Computed values

Task: estimate the PBEsol on HSE06 geometries result for interstitial O in α-quartz SiO2 (P3221) (charge +1, spin 1/2, about C1 symmetry, nucleus: O with 1 O at 1.31 Å and 1 Si at 1.78 Å, with the most spin).
Answer: isotropic ¹⁷O hyperfine constant A_iso -16.3 MHz, axial component of the ¹⁷O hyperfine tensor, (A∥ − A_iso)/2 -74.9 MHz, ¹⁷O quadrupole coupling constant -13.4 MHz and net spin within the atom's Voronoi cell 0.431 electrons

Task: estimate the r2SCAN on HSE06 geometries result for the Mg_Hf–H_i complex in monoclinic HfO2 (No. 14) (charge 0, spin 1/2, about C1 symmetry, nucleus: O with 1 H at 1.69 Å, 2 Hf at 2.06 to 2.10 Å and 1 Mg at 2.11 Å, 2.7 Å from the atom with the most spin) (remark: this charge is never the stable one; in a test radical the isotropic part was over 25% off the all-electron value).
Answer: isotropic ¹⁷O hyperfine constant A_iso -9.87 MHz and axial component of the ¹⁷O hyperfine tensor, (A∥ − A_iso)/2 -7.10 MHz